First-principles data

[r2SCAN + spin-orbit coupling] C6H4Cu2N4S2 in P21/c, conduction electrons (remark: The undoped crystal's own electrons and holes change the coefficient by 10 μV/K or more up to 10¹⁹ per cm³ at 900 K, and the second set's often at heavier doping and lower temperature too. Those values, of which some even have their sign reversed, hang on the gap, and on giving electrons and holes the same relaxation time. r2SCAN usually makes a gap too narrow. HSE06 gives these bands a gap of 2.05 eV; The electrons are so heavy that they may hop rather than move in bands, which the calculation assumes): Seebeck coefficient at 600 K (doping 1e+18 per cm³) = -753 μV/K, Seebeck coefficient at 600 K (doping 1e+19 per cm³) = -562 μV/K, Seebeck coefficient at 600 K (doping 1e+20 per cm³) = -363 μV/K, Seebeck coefficient at 600 K (doping 1e+21 per cm³) = -157 μV/K
[r2SCAN + spin-orbit coupling] MoCa3O6 in P21/c, conduction electrons: Seebeck coefficient at 600 K (doping 1e+18 per cm³) = -720 μV/K, Seebeck coefficient at 600 K (doping 1e+19 per cm³) = -522 μV/K, Seebeck coefficient at 600 K (doping 1e+20 per cm³) = -329 μV/K, Seebeck coefficient at 600 K (doping 1e+21 per cm³) = -159 μV/K
[r2SCAN + spin-orbit coupling] half-Heusler SnRhTa, positive charge carriers (holes) (remark: The undoped crystal's own electrons and holes change the coefficient by 10 μV/K or more up to 10¹⁸ per cm³ at 900 K, and the second set's often at heavier doping and lower temperature too. Those values hang on the gap, and on giving electrons and holes the same relaxation time. HSE06 gives these bands a gap of 1.45 eV): Seebeck coefficient at 600 K (doping 1e+18 per cm³) = 803 μV/K, Seebeck coefficient at 600 K (doping 1e+19 per cm³) = 605 μV/K, Seebeck coefficient at 600 K (doping 1e+20 per cm³) = 410 μV/K, Seebeck coefficient at 600 K (doping 1e+21 per cm³) = 232 μV/K
[r2SCAN + spin-orbit coupling] B2 IrSc, conduction electrons (remark: The undoped crystal's own electrons and holes change the coefficient by 10 μV/K or more up to 10²¹ per cm³ at 300 K, up to 10²¹ at 600 K and up to 10²¹ at 900 K, and the second set's often at heavier doping and lower temperature too. Those values, of which some even have their sign reversed, hang on the overlap, and on giving electrons and holes the same relaxation time. HSE06 gives these bands no gap): Seebeck coefficient at 600 K (doping 1e+18 per cm³) = 0 μV/K, Seebeck coefficient at 600 K (doping 1e+19 per cm³) = 0 μV/K, Seebeck coefficient at 600 K (doping 1e+20 per cm³) = -3 μV/K, Seebeck coefficient at 600 K (doping 1e+21 per cm³) = -44 μV/K